Calculations on Ba2CuWO6 in Fm-3m (+2.4% shear strain between [110] and [001]) with DFT-PBEsol yield a mean distance to the nearest neighbour of 2.131 Å, a shortest distance from W to its first shell of neighbours of 1.933 Å and a longest distance from W to its first shell of neighbours of 1.933 Å.
Calculations on monoclinic Cu<sub>6</sub>Sn<sub>5</sub> in C2/c (+2% biaxial (001) strain at constant perpendicular cell length) with DFT-PBEsol yield a mean distance to the nearest neighbour of 2.614 Å, a shortest distance from Sn to its first shell of neighbours of 2.650 Å and a longest distance from Sn to its first shell of neighbours of 2.861 Å.
In the lab, Ni (Fm-3m) shows a = 3.524 Å (fcc). Calculations on Ni (nickel) with DFT-PBE yield a mean distance to the nearest neighbour of 2.488 Å, a lattice constant a of 3.519 Å and a mean distance from the Ni site to its 12 nearest neighbours of 2.488 Å.
With rev-vdW-DF2, we obtain for NbWTe4 in P-6m2 (+2% uniaxial strain along [1-100], other dimensions held) a mean distance to the nearest neighbour of 2.774 Å, a shortest distance from Te to its first shell of neighbours of 2.751 Å and a longest distance from Te to its first shell of neighbours of 2.808 Å.
Calculations on CdMn2SnO6 in R3 (on the lattice of CoMn2SnO6) with DFT-PBE yield a mean distance to the nearest neighbour of 1.980 Å and a mean distance from the Cd site to its 6 nearest neighbours of 2.312 Å.
Calculations on a 2D sheet of GeBi<sub>2</sub>Te<sub>4</sub> (uniaxial ΔL/L<sub>0</sub> = -1% along the in-plane direction orthogonal to a shortest lattice vector) with DFT-PBE yield a mean distance to the nearest neighbour of 3.032 Å, a height between the outermost atoms of 11.39 Å, a shortest distance from Ge to its first shell of neighbours of 2.845 Å, a longest distance from Ge to its first shell of neighbours of 2.861 Å and a transverse strain in the plane of 0.278 %.
Calculations on tetragonal TiO<sub>2</sub> (titanium dioxide) in P4<sub>2</sub>/mnm (lattice parameters set to SnO<sub>2</sub> values) with DFT (LDA) yield a mean distance to the nearest neighbour of 2.046 Å and a mean distance from the Ti site to its 6 nearest neighbours of 2.054 Å.
Calculations on a sheet of TaAsCl (+3.2% uniaxial strain along a shortest lattice vector, other dimensions held) with DFT-PBEsol yield a mean distance to the nearest neighbour of 2.569 Å, a height between the outermost atoms of 3.745 Å, a shortest distance from As to its first shell of neighbours of 2.714 Å and a longest distance from As to its first shell of neighbours of 2.714 Å.